First-principles data

B1 Pt8 Y2 [Amm2] by r²SCAN -> unscreened plasma energy of free electrons 3.86 eV, least unscreened plasma energy over polarisations 2.87 eV, lowest plasmon 13.14 eV, plasmonic quality −ε1/ε2 at 633 nm 0.33, sunlight absorbed by an opaque piece 36 %, daylight through a 10 nm film 20 %
Ni5SiB [P4/mmm] by r²SCAN -> unscreened plasma energy of free electrons 3.72 eV, least unscreened plasma energy over polarisations 3.52 eV, lowest plasmon 19.19 eV, plasmonic quality −ε1/ε2 at 633 nm 0.19, sunlight absorbed by an opaque piece 38 %, daylight through a 10 nm film 18 %
Al4 Ca2 Ir1 Pt1 [Amm2] by r²SCAN -> unscreened plasma energy of free electrons 4.44 eV, least unscreened plasma energy over polarisations 3.05 eV, lowest plasmon 14.62 eV, plasmonic quality −ε1/ε2 at 633 nm 0.92, sunlight absorbed by an opaque piece 40 %, daylight through a 10 nm film 45 %
Nb5V2Mo4 [C2/m] by r²SCAN -> unscreened plasma energy of free electrons 6.39 eV, least unscreened plasma energy over polarisations 5.74 eV, lowest plasmon 11.01 eV, plasmonic quality −ε1/ε2 at 633 nm 0.14, sunlight absorbed by an opaque piece 31 %, daylight through a 10 nm film 15 %
Ag2 Au1 Sr5 [I4/mcm] by r²SCAN -> unscreened plasma energy of free electrons 2.34 eV, least unscreened plasma energy over polarisations 2.24 eV, lowest plasmon 3.94 eV, width of clear window above plasmon 0.00 eV, plasmonic quality −ε1/ε2 at 633 nm 1.1, sunlight absorbed by an opaque piece 33 %
Ag3 Zn2 [C2/c] by r²SCAN -> unscreened plasma energy of free electrons 8.11 eV, least unscreened plasma energy over polarisations 7.48 eV, plasmonic quality −ε1/ε2 at 633 nm 2.2, sunlight absorbed by an opaque piece 16 %, daylight through a 10 nm film 36 %, width of hyperbolic range 0.00 eV
Pd7AuGe2 [I4/mmm] by r²SCAN -> unscreened plasma energy of free electrons 5.03 eV, least unscreened plasma energy over polarisations 4.65 eV, plasmonic quality −ε1/ε2 at 633 nm 0.42, sunlight absorbed by an opaque piece 37 %, daylight through a 10 nm film 31 %, width of hyperbolic range 0.00 eV
Ni4 Sc2 Zn3 [Cmce] by r²SCAN -> unscreened plasma energy of free electrons 2.99 eV, least unscreened plasma energy over polarisations 2.15 eV, lowest plasmon 13.22 eV, plasmonic quality −ε1/ε2 at 633 nm 0.38, sunlight absorbed by an opaque piece 35 %, daylight through a 10 nm film 24 %